First-principles data

We ran r²SCAN+rVV10//rev-vdW-DF2 on the reaction cyclo[CCCH2CHCHCHCH2CH]* → cyclo[CCCH2CHCHCCH2CH]* + H* on Rh(211) (remark: the same calculation in rev-vdW-DF2 missed its lab check; the slab's lower magnetic state isn't used) and found that its transition-state energy relative to the adsorbed reactant is 0.98 eV.
We ran ωB97M-V//r²SCAN+rVV10 on the reaction N-H* + SiH4 → N-SiH3* + H2 (first ligand exchange) on beta-Si₃N₄ (0001) surface, 6.0 NH₂/nm² + 6.0 NH/nm² (surface cell area 1.50 nm²) (remark: r2SCAN+rVV10 missed its lab check on barriers) and found that its ΔE‡ (from the adsorbed state) is 1.63 eV, its ΔE_TS with reactants at infinite separation as reference is 1.36 eV, its reverse barrier from the adsorbed products is 2.00 eV and its energetic span δE, max(E_j − E_i) with state j after state i, desorption included is 1.63 eV.
We ran r2SCAN meta-GGA on an O atom (bonded to 1 Ga and 2 Zn; 3.84 Å from the defect) at an O vacancy (charge 0; the missing O was bonded to 2 In and 2 Zn; nearest metals Zn at 1.7 Å, In at 1.7 Å, In at 2.3 Å, Zn at 3.0 Å and Ga at 3.5 Å) in amorphous mixed oxide of indium, gallium and zinc in the atomic proportions 1:1:2 (remark: not checked against measurements; a learned potential made the glass; the structure isn't a minimum in HSE06; with the core hole its sign may differ) and found that its initial-state chemical shift of the O 1s binding energy from its mean in the defect-free film is -0.32 eV and its initial-state O 1s core-level binding energy shift relative to the same atom in the defect-free structure is 0.09 eV.
When an I atom (bonded to 3 Cu of the surface; one of 2 alike) of intact adsorbed SiH2I2 on bare Cu(111) (coverage 1.14 per nm²) is calculated with r²SCAN ΔSCF on r²SCAN+rVV10 geometries (remark: its lab check passed, but had no case like this; partly dissociated, with a bond stretched by over 18%; at best metastable, as a reacted form is lower), the I 3d5/2 binding energy (referenced to the Fermi level, calibrated to one measured line) is 619.66 eV.
When the reaction AlCpI2* → AlI2* + (Cp)* on Al-terminated Al3Ti(110) is calculated with harmonic transition-state theory on optB88-vdW//rev-vdW-DF2 (remark: the same calculation in rev-vdW-DF2 missed its lab check on barriers), the log10 of the forward rate coefficient in s⁻¹ at 200 °C is 8.3, the log10 of the forward rate coefficient in s⁻¹ at 300 °C is 9.1, the log10 of the forward rate coefficient in s⁻¹ at 400 °C is 9.7, the log10 of the reverse rate constant in s⁻¹ at 300 °C, per site at unit coverages is 9.5 and the log10 γ at 300 °C, γ = reaction probability per gas-surface collision is 0.0.
When an In atom (with a share of the trapped electrons; neighbours O at 2.12, 2.23, 2.25 and 2.41 Å; nearest metal Zn at 2.58 Å; 1.67 Å from the defect) at an O vacancy (charge 0; the missing O was bonded to 1 In, 1 Ga and 1 Zn; nearest metals In at 1.7 Å, Zn at 2.0 Å, Ga at 2.1 Å, Zn at 2.8 Å and Ga at 3.1 Å) in a-InGaZnO₄ model prepared by cooling at 3 K/ps is calculated with HSE06 on r²SCAN geometries (remark: such values missed their lab check, which had only other elements; a learned potential made the glass; it may ionize in a larger cell; the sign means little, as η is near 1), the ¹¹⁵In quadrupole coupling C_Q (eQV_zz/h) is -359 MHz and the electric field gradient asymmetry parameter is 0.93.
We ran transition-state theory on rev-vdW-DF2//r²SCAN+rVV10 (no better than guessing on published processes) on the initial uptake of TaCl5 after the inhibitor aniline (100 Pa; a full layer wherever it stays) on pristine Cu(111) against a methylated amorphous SiO₂ model of SiOCH bearing 2.8 Si-CH₃ and 1.4 OH groups per nm² (precursor partial pressure 10 Pa) (remark: this method missed its lab check on sticking probabilities; first steps on ideal surfaces, not a film's selectivity; one patch of a glass that a learned potential made; the limits are for a further step that takes 1 s or no time; the slab may have a lower form; this approach missed its lab check on selectivity; uptake on SiOCH is rough) and found that its lower bound on the orders of magnitude by which uptake is faster on Cu(111) than on SiOCH at 250 °C is -2.8, its lower bound on the orders of magnitude by which uptake is faster on Cu(111) than on SiOCH at 400 °C is -4.8, its lower bound on the orders of magnitude by which uptake is faster on Cu(111) than on SiOCH at 550 °C is -6.1, its upper bound on log10 of the uptake-rate ratio, Cu(111) to SiOCH, at 250 °C is 2.3, its upper bound on log10 of the uptake-rate ratio, Cu(111) to SiOCH, at 400 °C is 2.7 and its upper bound on log10 of the uptake-rate ratio, Cu(111) to SiOCH, at 550 °C is 2.8.
We ran HSE06 (relaxed in HSE06) on self-trapped holes (a peroxide at charge +2) in amorphous In-Ga oxide (In:Ga = 1:5) (on atoms within a few Å of an O site at the top of the valence band, originally bonded to Ga at 1.82 Å, Ga at 2.07 Å, In at 2.08 Å) (remark: a learned potential made the glass; not checked against measurements, and a related check on crystals missed; one site in one model) and found that its trap depth E_c − E_t (+2/0) is 2.36 eV and its trap level E_t − E_v (+2/0) is 0.87 eV.
When a Ga atom (bonded to 4 O; to 5 O without the defect; 2.37 Å from the defect) at an O vacancy holding two H (charge +2; as one H on metal and a hydroxyl; the missing O was bonded to 2 In, 1 Ga and 1 Zn; nearest metals In at 1.6 Å, Ga at 2.4 Å, In at 2.5 Å, Zn at 2.8 Å and In at 3.7 Å) in amorphous mixed oxide of indium, gallium and zinc in the atomic proportions 4:1:1 is calculated with r2SCAN meta-GGA (remark: not checked against measurements; a learned potential made the glass; without the cell's charged background, about 0.2 eV higher per unit of positive charge; with the core hole its sign may differ), the initial-state chemical shift of the Ga 1s binding energy from its mean in the defect-free film is 0.01 eV and the initial-state Ga 1s core-level binding energy shift relative to the same atom in the defect-free structure is 0.13 eV.
When one H2 molecule in low-density SiO₂ glass (most stable location in one simulation box, center-to-nearest-atom distance in undisturbed glass: 3.05 Å, shortest contact: H···O 2.75 Å) is calculated with rev-vdW-DF2 on r²SCAN+rVV10 geometries (remark: not checked against measurements; the glass is a bond-switching model), the dissolution energy (referenced to the free gas, negative if favorable) is -0.12 eV.
We ran r²SCAN+rVV10 on a slab model of the orthorhombic Pca21 Hf₀.₅Zr₀.₅O₂ (110) surface (free-standing, 8 cation layers) (polar axis along c, alternating Hf and Zr planes, 3 HF adsorbed per 37 Å² surface cell on each side) (remark: not checked against measurements) and found that its fraction of the bulk polar displacement present at the slab centre, along the bulk polar direction is 93 %, its in-plane cation–anion polar displacement magnitude δ_∥ at the film center is 0.270 Å and its magnitude of the out-of-plane cation–anion polar displacement at the film center is 0.000 Å.
When anatase TiO₂:Mg,F (1 Mg replacing Ti, 2 F replacing O, 8-formula-unit cell) (most stable configuration found, fully relaxed cell, Cm symmetry, parent anatase axes a ≤ b) is calculated with PBEsol on r²SCAN+rVV10 geometries (remark: not checked against measurements), the avg. Ti Born effective charge (BEC, aa component) is 6.25 e, the mean Ti BEC along b is 5.67 e, the mean Born effective charge Z*_cc of Ti is 5.32 e, the avg. Mg Born effective charge (BEC, aa component) is 2.30 e, the mean Mg BEC along b is 2.57 e and the mean Born effective charge Z*_cc of Mg is 2.47 e.
When the second transition state in the aqueous cleavage of the Si-O bond of Si(CH3)(OH)2-OSiH3 (a cluster model of a low-k organosilicate) by water (helped by NH3) (3 further explicit waters, etchant at 1 mol/L, associative path; at this point: Si-O breaks) is calculated with ωB97M-V/SMD//B3LYP-D4, the Wiberg bond index (WBI) for the Si-O bond to the departing group is 0.24, the IAO partial charge of the central Si is 1.79 e and the partial charge on the leaving oxygen from intrinsic atomic orbital analysis is -1.05 e.
When adsorbed MoCl₂ on the Mo–Si-terminated t-MoSi₂(110) surface (t = tetragonal) is calculated with rev-vdW-DF2 (remark: this method missed its lab check), the formation energy relative to Mo(s), HCl(g) and H₂(g) is -2.27 eV.
We ran HSE06 on r²SCAN geometries on a Zn atom (neighbours O at 1.91 and 1.91 Å; nearest metal Zn at 2.61 Å; 2.23 Å from the defect) with the most spin in its sphere at an O vacancy holding one H (charge 0; as H on metal; the missing O was bonded to 4 Zn; nearest metals Zn at 1.7 Å, Zn at 2.1 Å, Zn at 2.2 Å, Zn at 2.7 Å and Ga at 3.2 Å) in Ga-Zn-O in the amorphous phase (Ga:Zn at. ratio 1:5) (remark: a learned potential made the glass; it may ionize in a larger cell; this form is never the stable one in HSE06) and found that its s-orbital spin population in the atom's PAW sphere is 0.124 electrons, its p-electron spin moment of the atom within its PAW sphere is 0.056 electrons and its atomic d spin population ρ_d within the PAW radius is 0.003 electrons.
When gaseous InEtCl2 (name: dichloro(ethyl)indium) is calculated with ωB97M-V without VV10//ωB97X-D3(BJ), the permanent electric dipole moment is 3.93 D.
When an O atom (bonded to 3 In and 1 Ga; 3.15 Å from the defect) at an O vacancy (charge +2; the missing O was bonded to 1 In and 2 Ga; nearest metals Ga at 1.9 Å, In at 2.5 Å, Ga at 2.7 Å, In at 3.4 Å and Ga at 3.5 Å) in amorphous In-Ga oxide (In:Ga = 1:1) is calculated with LAK on r²SCAN geometries (remark: such values missed their lab check; a learned potential made the glass; includes a lasting rearrangement of the glass; the sign means little, as η is near 1), the ¹⁷O quadrupolar coupling constant C_Q is 2.91 MHz.
We ran rev-vdW-DF2 on dissociation of adsorbed AlH₂(N(CH₃)₂) into adsorbed AlH(N(CH₃)₂) and an adsorbed H atom on the (110) surface of W and found that its Al-H bond length in the transition state (breaking bond) is 2.00 Å, its magnitude of the imaginary vibrational wavenumber at the saddle point, slab kept rigid is 398 cm-1, its net atomic Bader charges summed over the adsorbate in the transition state is -0.20 e and its ZPVE correction to the forward barrier height is -0.03 eV.
We ran rev-vdW-DF2 on the surface reaction CH₃OH(ads) + I(ads) → CH₃O(ads) + HI(ads) on Mo(110) and found that its O-H bond length in the transition state (breaking bond) is 1.95 Å, its d_TS(H-I), forming bond is 1.72 Å, its magnitude of the imaginary vibrational wavenumber at the saddle point, slab kept rigid is 359 cm-1, its net atomic Bader charges summed over the adsorbate in the transition state is -0.67 e and its ZPVE correction to the forward barrier height is -0.18 eV.
We ran RPBE + dilute-defect thermodynamics on interstitial Al in Al2Ca (Fd-3m) (Al-Al dumbbell on Al's site, lowest such form found) (remark: not checked against measurements) and found that its E_f^eff (300 °C, stoichiometric) is 2.85 eV, its effective defect formation energy E_f,eff from the local Arrhenius slope of concentration at 300 °C, off-stoichiometric with 0.2 at.% excess Al is 2.46 eV and its effective defect formation energy E_f,eff from the local Arrhenius slope of concentration at 300 °C, off-stoichiometric with 0.2 at.% excess Ca is 3.42 eV.
We ran r2SCAN meta-GGA on a Ga atom (with a share of the trapped electrons; neighbours O at 1.86, 1.89 and 1.90 Å; nearest metal In at 2.69 Å; 1.5 Å from the defect) at an O vacancy (charge 0; the missing O was bonded to 1 In, 1 Ga and 1 Zn; nearest metals Ga at 1.5 Å, In at 1.7 Å, Zn at 2.3 Å, In at 3.2 Å and Zn at 3.4 Å) in amorphous In-Ga-Zn oxide (In:Ga:Zn = 4:2:3) (remark: a learned potential made the glass) and found that its s-electron gain inside the atomic sphere vs. the same atom with no defect is 0.07.
When SiFN(CH₃)₂(ads) → SiN(CH₃)₂(ads) + F(ads) on NiSi(111) with mixed Ni/Si termination is calculated with rev-vdW-DF2 (remark: not checked against measurements; the surface itself rearranges), the reaction energy for separately adsorbed reactants and products is -0.26 eV.
We ran rev-vdW-DF2 on SiMe3(OMe) adsorbed on bare Ir(111) (coverage 0.98 per nm², intact) (remark: the same calculation in r2SCAN+rVV10 missed its lab check) and found that its electronic adsorption energy ΔE_ads, exothermic negative is -0.65 eV.
We ran ωB97M-V/SMD//B3LYP-D4 on H₃O⁺-mediated Si–O bond hydrolysis in Si(OH)₃–OSi(OH)F₂ (SiO₂ cluster model) in aqueous solution (3 additional explicit H₂O, etchant at 1 mol L⁻¹, associative reaction path) (remark: this method missed its lab check; probably too high, as the hydronium must stay beside the bond) and found that its gas-phase electronic component of the free-energy barrier at 25 °C is 6.6 kJ mol⁻¹, its continuum solvation term of the activation Gibbs energy ΔG‡ at 25 °C is 11.7 kJ mol⁻¹, its ΔZPE term of the free-energy barrier ΔG‡ at 25 °C is 9.6 kJ mol⁻¹, its thermal correction to ΔH‡ at 25 °C (ZPE not included) is -2.8 kJ mol⁻¹ and its −TΔS contribution to ΔG‡ at 25 °C is 60.7 kJ mol⁻¹.